## Ru(0001), with a quarter layer of O in hcp hollows (2×2), surface Ru atom (bonded to O and 9 Ru, and to C of the adsorbate; 1.0 Å below the adsorbate-free surface's top heavy atom; one of 2 alike) beside reacted ZnEt2 (split into C2H5Zn (on Ru) and C2H5 (on Ru)), coverage 0.57 per nm²
r2SCAN ΔSCF on r2SCAN+rVV10 geometries results
remark: its lab check passed, but had no case like this; other products may be lower
Ru 3d5/2 core-level binding energy relative to E$_{F}$ (calibrated against one experimental peak): 280.16 eV
Ru 3d5/2 binding energy shift relative to the substrate peak: 0.17 eV
ΔBE_initial(Ru 3d5/2) vs. substrate peak: 0.17 eV
final-state (screening) contribution to the Ru 3d5/2 binding energy shift from the substrate line: 0.00 eV